Task: estimate the rev-vdW-DF2 result for breakdown of RhCl(PF3) already adsorbed on rhodium (211) into RhCl* and PF3* (remark: this method missed its lab check).
Answer: E_a from the adsorbed reactant 0.27 eV

Task: estimate the RPBE//rev-vdW-DF2 result for Mo(CH2CHCH)* → Mo* + CH2CHCH* on the Mo(110) surface.
Answer: E_a from the adsorbed reactant 0.31 eV

Task: estimate the optB88-vdW//rev-vdW-DF2 result for the reaction SiI2N(CH3)2* → SiIN(CH3)2* + I* on Si-terminated TaSi2(10-12) (remark: the same calculation in rev-vdW-DF2 missed its lab check).
Answer: E_a from the adsorbed reactant 0.33 eV

Task: estimate the RPBE//rev-vdW-DF2 result for the reaction Me-amd* → CH3NC(CH3)NCH2* + H* on Al/Co-terminated CoAl(110) (Me-amd: N,N'-dimethylacetamidinate) (remark: the program warned about an electronic state).
Answer: E_a from the adsorbed reactant 0.78 eV

Q: What does RPBE//rev-vdW-DF2 give for CHOH* → COH* + H* on Ru(10-15)?
A: The E_a from the adsorbed reactant is 0.35 eV.

Q: What does RPBE//rev-vdW-DF2 give for the reaction Ir(Me-amd)(CO)2* → Ir(CO)2* + Me-amd* on Ir(111) (Me-amd: N,N'-dimethylacetamidinate) (remark: DFT didn't follow the whole path)?
A: The E_a from the adsorbed reactant is 0.81 eV and the apparent activation barrier, referenced to the gas-phase reactant is -0.65 eV.

Task: estimate the r2SCAN+rVV10//rev-vdW-DF2 result for the reaction MoO2Br2* → MoOBr2* + O* on Si-terminated tetragonal MoSi2(112) (remark: the same calculation in rev-vdW-DF2 missed its lab check).
Answer: E_a from the adsorbed reactant 0.01 eV and apparent activation barrier, referenced to the gas-phase reactant -3.32 eV

Task: estimate the r2SCAN+rVV10//rev-vdW-DF2 result for the loss of one Br atom from adsorbed Al(CH3)2BrCl to the Al/Sc-terminated Al3Sc(111) surface, leaving Al(CH3)2Cl* and Br* (remark: the same calculation in rev-vdW-DF2 missed its lab check).
Answer: E_a from the adsorbed reactant 0.09 eV